SnO [Pmn2₁, No. 31] by r2SCAN meta-GGA (remark: doubtful: it includes the strain energy of another functional's geometry) → E − E(Cmce) -59.90 meV per atom
CoSi2 [P6/mmm] by PET-OMat-S (machine-learned potential) → E − E(Cmce) 727.4 meV per atom